Computed values

According to r2SCAN, HfBeSi (P6<sub>3</sub>/mmc) has an absorption cross section per unit volume of a small sphere in water from 400 to 700 nm of 13 μm²/μm³ and an absorption cross section per unit volume of a small sphere in water from 700 to 1350 nm of 5.2 μm²/μm³.

At the r2SCAN+rVV10 level, Au2SbF8 (C2/m) shows an absorption cross section per unit volume of a small sphere in water from 400 to 700 nm of 9.5 μm²/μm³ and an absorption cross section per unit volume of a small sphere in water from 700 to 1350 nm of 17 μm²/μm³.

According to r2SCAN, MoNi<sub>6</sub>Cu (P4/mmm) has an absorption cross section per unit volume of a small sphere in water from 400 to 700 nm of 9.5 μm²/μm³ and an absorption cross section per unit volume of a small sphere in water from 700 to 1350 nm of 2.3 μm²/μm³.

At the r2SCAN level, Y<sub>2</sub>RuIr (P4/mmm) shows an absorption cross section per unit volume of a small sphere in water from 400 to 700 nm of 22 μm²/μm³ and an absorption cross section per unit volume of a small sphere in water from 700 to 1350 nm of 6.3 μm²/μm³.

At the r2SCAN level, Hf<sub>2</sub>B<sub>3</sub> (Cmcm) shows an absorption cross section per unit volume of a small sphere in water from 400 to 700 nm of 13 μm²/μm³ and an absorption cross section per unit volume of a small sphere in water from 700 to 1350 nm of 6.3 μm²/μm³.

According to r2SCAN, CuAuZn<sub>3</sub> (P2<sub>1</sub>/m) has an absorption cross section per unit volume of a small sphere in water from 400 to 700 nm of 12 μm²/μm³ and an absorption cross section per unit volume of a small sphere in water from 700 to 1350 nm of 3.4 μm²/μm³.

At the r2SCAN+rVV10 level, La3SbPO (P21/m) shows an absorption cross section per unit volume of a small sphere in water from 400 to 700 nm of 11 μm²/μm³ and an absorption cross section per unit volume of a small sphere in water from 700 to 1350 nm of 6.9 μm²/μm³.

At the r2SCAN level, Ta<sub>3</sub>C<sub>2</sub> (R-3m) shows an absorption cross section per unit volume of a small sphere in water from 400 to 700 nm of 14 μm²/μm³ and an absorption cross section per unit volume of a small sphere in water from 700 to 1350 nm of 5.6 μm²/μm³.